Calculated properties

- (0001)-oriented β-Si3N4 with a mixed surface termination of F (6.0 per nm²) and NH (6.0 per nm²), etch step (*N)SiF3 + CHF3(g) → *N(CHF2) + SiF4(g) (CHF3 breaking the last Si-N back bond; once the site has reacted with 2 HF), A = 1.50 nm² per surface cell: HSE06-D3(BJ)//r2SCAN+rVV10 (remark: not checked against measurements; a better way to the gas may need less) product desorption energy 0.30 eV
- gas-phase reaction Ti(MeCp)(OiPr)3 → Ti(MeCp)H(OiPr)2 + Me2CO: PBE0-D3(BJ) absolute value of the TS imaginary frequency 211 1/cm, d_TS(C-H), breaking bond 1.908 angstrom, d_TS(Ti-O), breaking bond 2.552 angstrom, forming Ti-H bond length in the transition state 1.743 angstrom
- ferroelectric orthorhombic zirconia, C_O defect, lattice site of multiplicity 4 and Wyckoff letter a, bonded to 3 Zr and 1 O, bond lengths averaging 2.23 Å: r²SCAN Q_Bader(C), q = +4 1.09 e, Q_Bader(C), q = +3 0.53 e, Q_Bader(C), q = +2 -0.04 e, Q_Bader(C), q = +1 -0.52 e, Q_Bader(C), q = -1 -1.47 e, Q_Bader(C), q = -2 -1.85 e
- the reaction MoH2Cp2* → MoH2(cyclo[CCHCHCHCH])(Cp)* + H* on Si-terminated Mo5Si3(110): RPBE//rev-vdW-DF2 (remark: the saddle has no imaginary mode on a rigid slab) transition-state energy relative to the gas-phase reactant 1.02 eV